| Crystal | System | Method | Remark | Adiabatic ionization energy [eV] |
|---|---|---|---|---|
| gaseous HCO | name: formyl radical | B2GP-PLYP-D3(BJ)//ωB97X-D3(BJ) | - | 8.18 |
| gaseous BCl2(NH2) | name: aminodichloroborane | PBE0-D3(BJ)//ωB97X-D3(BJ) | not checked against measurements | 10.41 |
| gaseous Hf(OEt) | name: ethoxohafnium | ωB97M-V//ωB97X-D3(BJ) | not checked against measurements | 6.02 |
| gaseous CuFCl | name: chlorofluorocopper | r2SCAN-D4//ωB97X-D3(BJ) | not checked against measurements; an electronic state is unsure; a ground state's spin is unsure | 11.51 |